{"formula": "As2 S9(110) surface", "sg": "C2221", "xc": "r2SCAN+rVV10", "surface energy [J/m²]": 0.1}
{"formula": "ordered Cu2Se2.5S0.5(101) surface", "sg": "Pmmn", "xc": "DFT-r2SCAN", "work function [eV]": 5.5}